Compound; Symmetry; Case; Theory; Remark; Result
TiFeIrGa; F-43m; Pt substituting for Ir, 1 in 8; r²SCAN+rVV10; doubtful; "total magnetization of the cell 1.094 Bohr magnetons; largest local magnetic moment (spin contribution) 1.151 Bohr magnetons"
corundum-type In2S3; -; substitutional Pd on the In site, dopant: Pd, 6.25%; DD-RSH-CAM; -; total magnetization of the cell 1 Bohr magnetons
ordered Ga3.5Al0.5N3P; Pm; neutral missing Ga atom (site 4 of 5), simulation box of 32 atoms; r2SCAN; doubtful: the moment doesn't fit the electron count, so bands are partly filled on this k-mesh; "total magnetization of the cell 1.148 Bohr magnetons; largest local magnetic moment (spin contribution) 0.293 Bohr magnetons"
hexagonal GdInO3; -; substitutional Mn on the In site, on 1 of 6 sublattice sites; PBEsol+SOC; doubtful; "total magnetization of the cell 45.73 Bohr magnetons; largest local magnetic moment (spin contribution) 6.740 Bohr magnetons; maximum absolute m_orb over all atomic sites 0.018 Bohr magnetons"
Li2HfBr6; P-31m; neutral Br vacancy, 27-atom cell; HLE16; -; "total magnetization of the cell 0.996 Bohr magnetons; largest local magnetic moment (spin contribution) 0.496 Bohr magnetons"
YScN2; Pmmm; neutral missing Y atom (site 1 of 2), simulation box of 24 atoms; LDA; doubtful; "total magnetization of the cell 0.411 Bohr magnetons; largest local magnetic moment (spin contribution) 0.129 Bohr magnetons"
η-Fe5Si3; -; substitutional Al on the Fe site (15-fold site), on 1 of 20 sublattice sites; EV93; doubtful; total magnetization of the cell 29.25 Bohr magnetons
MgInAlTe4; I-4; Ti substituting for In, 1 in 5; TASK; -; "total magnetization of the cell 1 Bohr magnetons; largest local magnetic moment (spin contribution) 1.094 Bohr magnetons"
chalcopyrite CuBS2; -; substitutional Mn on the B site, on 1 of 8 sublattice sites; r²SCAN+rVV10; -; "total magnetization of the cell 4 Bohr magnetons; largest local magnetic moment (spin contribution) 3.827 Bohr magnetons"
TiV2MoO10; P4; neutral F interstitial defect, simulation box of 28 atoms; r²SCAN+rVV10; -; "total magnetization of the cell 1 Bohr magnetons; largest local magnetic moment (spin contribution) 0.331 Bohr magnetons"
Ca3MnN3; Cmcm; substitutional O on the N site (5-fold site), on 1 of 12 sublattice sites; r²SCAN+rVV10; -; "total magnetization of the cell 1 Bohr magnetons; largest local magnetic moment (spin contribution) 2.401 Bohr magnetons"
Pd5ZnSe; P4/mmm; substitutional Co on the Pd site (12-fold site), on 1 of 20 sublattice sites; HSE06; -; "total magnetization of the cell 2.023 Bohr magnetons; largest local magnetic moment (spin contribution) 2.136 Bohr magnetons"
ScGa4Al3N8; Cm; neutral Ga vacancy (site 4 of 4), 32-atom cell; TASK; -; "total magnetization of the cell 3 Bohr magnetons; largest local magnetic moment (spin contribution) 0.545 Bohr magnetons"
CsCrTe2; R-3m; neutral Te-on-Cr antisite, 28-atom cell; r2SCAN; -; "total magnetization of the cell 19 Bohr magnetons; largest local magnetic moment (spin contribution) 3.427 Bohr magnetons"
Sr2AuBiO6; C2/m; neutral Bi interstitial, 50-atom cell; AM05; -; "total magnetization of the cell 0.992 Bohr magnetons; largest local magnetic moment (spin contribution) 0.130 Bohr magnetons"
Ca5MnSe6; C2/m; Sb substituting for Se (site 2 of 2), 1 in 18; PBEsol; -; "total magnetization of the cell 14 Bohr magnetons; largest local magnetic moment (spin contribution) 4.464 Bohr magnetons"
ordered Mg0.5Hg0.5S; Cm; substitutional Cu on the Mg site (site 2 of 2), on 1 of 8 sublattice sites; r²SCAN+D3(BJ)-ATM; -; "total magnetization of the cell 1 Bohr magnetons; largest local magnetic moment (spin contribution) 0.422 Bohr magnetons"
Zr2TiS6; -; neutral missing S atom (next to 2 Ti and 1 Zr) in a sheet, simulation box of 27 atoms; r2SCAN; -; "total magnetization of the cell 2 Bohr magnetons; largest local magnetic moment (spin contribution) 0.601 Bohr magnetons"
ordered AlP0.8Sb0.2; Cm; neutral missing Al atom (site 3 of 5), simulation box of 50 atoms; r2SCAN; -; "total magnetization of the cell 1 Bohr magnetons; largest local magnetic moment (spin contribution) 0.145 Bohr magnetons"
SnSi6; Cm; neutral missing Sn atom (site 1 of 2), simulation box of 42 atoms; r2SCAN; doubtful; "total magnetization of the cell 0.342 Bohr magnetons; largest local magnetic moment (spin contribution) 0.035 Bohr magnetons"
GeSb2Te4; R3m; Pd substituting for Ge, 1 in 7; rVV10; doubtful: the moment doesn't fit the electron count, so bands are partly filled on this k-mesh; "total magnetization of the cell 1.232 Bohr magnetons; largest local magnetic moment (spin contribution) 0.257 Bohr magnetons"
ordered Cd0.2Zn0.8Se0.4Te0.6; Cm; substitutional Bi on the Te site (next to 3 Cd and 1 Zn), on 1 of 9 sublattice sites; PBEsol; doubtful: the moment doesn't fit the electron count, so bands are partly filled on this k-mesh; "total magnetization of the cell 0.557 Bohr magnetons; largest local magnetic moment (spin contribution) 0.104 Bohr magnetons"
TlNiGaF6; P312; neutral Li interstitial defect, simulation box of 27 atoms; WC; -; "total magnetization of the cell 5 Bohr magnetons; largest local magnetic moment (spin contribution) 1.475 Bohr magnetons"
AlBAs2; P1; S substituting for As (site 6 of 6), 1 in 24; PBEsol+D3(BJ); -; "total magnetization of the cell 0.999 Bohr magnetons; largest local magnetic moment (spin contribution) 0.099 Bohr magnetons"
ScTaO4; P21/c; substitutional N on the O site (next to 1 Sc and 2 Ta), on 1 of 24 sublattice sites; PBEsol; -; "total magnetization of the cell 1 Bohr magnetons; largest local magnetic moment (spin contribution) 0.447 Bohr magnetons"
RaPdO3; P63mc; substitutional Ag on the Pd site, on 1 of 6 sublattice sites; HSE06; -; "total magnetization of the cell 1 Bohr magnetons; largest local magnetic moment (spin contribution) 0.250 Bohr magnetons"
CaAs2; Pnma; Si substituting for As (7-fold site), 1 in 16; LDA; doubtful; "total magnetization of the cell 0.186 Bohr magnetons; largest local magnetic moment (spin contribution) 0.016 Bohr magnetons"
SnS2; R-3m; substitutional Sc on the Sn site (site 2 of 2), on 1 of 12 sublattice sites; rVV10; doubtful: the moment doesn't fit the electron count, so bands are partly filled on this k-mesh; "total magnetization of the cell 0.522 Bohr magnetons; largest local magnetic moment (spin contribution) 0.055 Bohr magnetons"
cubic BN; -; substitutional Pt on the B site, on 1 of 27 sublattice sites; mBJ; -; total magnetization of the cell 3 Bohr magnetons
SrMg2H6; P4/mmm; substitutional Sb on the Mg site, on 1 of 8 sublattice sites; PBEsol; -; "total magnetization of the cell 1 Bohr magnetons; largest local magnetic moment (spin contribution) 0.071 Bohr magnetons"
InCl3; -; substitutional Ti on the In site in a sheet, on 1 of 8 sublattice sites; r2SCAN; -; "total magnetization of the cell 1 Bohr magnetons; largest local magnetic moment (spin contribution) 0.874 Bohr magnetons"
Li2MnZrSe4; P2/m; neutral antisite Mn on the Li sublattice (site 1 of 2), simulation box of 32 atoms; HSE06; not the ground state; "total magnetization of the cell 24.03 Bohr magnetons; largest local magnetic moment (spin contribution) 4.609 Bohr magnetons"